{"compound": "In3PAsSb", "space_group": "P3m1", "method": "LDA", "bulk modulus K [GPa]": 57}
{"compound": "ordered Mg0.5Zn0.5Al2S4", "space_group": "F-43m", "method": "PBEsol", "bulk modulus K [GPa]": 89}
{"compound": "ordered Ta0.5Nb0.5N", "space_group": "Pmm2", "method": "PET-MAD-S 1.6 (machine-learned potential)", "bulk modulus K [GPa]": 265}
{"compound": "HfTa2NbC4", "space_group": "P2/m", "method": "PET-OMAD-S (machine-learned potential)", "bulk modulus K [GPa]": 280}
{"compound": "gold (Au)", "space_group": "Fm-3m", "measured": "bulk modulus = 169 GPa (298 K)", "method": "PBE", "bulk modulus K [GPa]": 130}
{"compound": "Al2InScO6", "space_group": "P-3m1", "method": "PBE", "bulk modulus K [GPa]": 188}
{"compound": "ordered K0.4Na0.6F", "space_group": "I4/mmm", "method": "PBEsol", "bulk modulus K [GPa]": 38}
{"compound": "barium indium niobate (Ba2InNbO6)", "space_group": "P4/mmm", "method": "SevenNet-l3i5 (machine-learned potential)", "bulk modulus K [GPa]": 128}
{"compound": "PbSrHf2O6", "space_group": "P4/mmm", "method": "SevenNet-0 (machine-learned potential)", "bulk modulus K [GPa]": 167}
{"compound": "ordered InSe0.5S0.5", "space_group": "P-3m1", "method": "MACE-MPA-0+D3(BJ) (machine-learned potential)", "bulk modulus K [GPa]": 33}
{"compound": "A-type Y2O3", "space_group": "P-3m1", "measured": "Y2O3 (Ia-3): bulk modulus = 143 GPa", "method": "PET-OMat-S (machine-learned potential)", "bulk modulus K [GPa]": 141}
{"compound": "Ga2AlSb3", "space_group": "P3m1", "method": "PET-MAD-S 1.6 (machine-learned potential)", "bulk modulus K [GPa]": 50}
{"compound": "AlGaInAs3", "space_group": "P3m1", "method": "PBEsol", "bulk modulus K [GPa]": 65}
{"compound": "NbSiC2", "space_group": "P3m1", "method": "PBEsol", "bulk modulus K [GPa]": 205}
{"compound": "Ga2AlAs3", "space_group": "C2221", "method": "SevenNet-0 (machine-learned potential)", "bulk modulus K [GPa]": 61}
{"compound": "L12 Ag3Au", "space_group": "Pm-3m", "system": "on the lattice of Ag3In", "method": "PET-OMAD-S (machine-learned potential)", "bulk modulus K [GPa]": 88}
{"compound": "KTlI2", "space_group": "P-3m1", "method": "RPBE", "bulk modulus K [GPa]": 11}
{"compound": "AgTa2Sb3", "space_group": "P-4m2", "method": "PET-OMat-S (machine-learned potential)", "bulk modulus K [GPa]": 119}
{"compound": "Cr3Ge2", "space_group": "P-6m2", "method": "PET-OMat-S (machine-learned potential)", "bulk modulus K [GPa]": 71}
{"compound": "bcc niobium", "measured": "bulk modulus = 171 GPa (bcc)", "method": "PBEsol", "bulk modulus K [GPa]": 184}
{"compound": "ordered AlSb0.75As0.25", "space_group": "P-43m", "method": "PET-MAD-S 1.6 (machine-learned potential)", "bulk modulus K [GPa]": 54}
{"compound": "B3 aluminum phosphide", "measured": "bulk modulus = 95 GPa", "method": "PET-OMAD-S (machine-learned potential)", "bulk modulus K [GPa]": 83}
{"compound": "zinc-blende ZnSe", "measured": "bulk modulus = 62.4 GPa (zincblende)", "method": "PBEsol", "bulk modulus K [GPa]": 65}
{"compound": "Na2Mn2AsBi", "space_group": "P4mm", "method": "MACE-MPA-0 (machine-learned potential)", "bulk modulus K [GPa]": 25}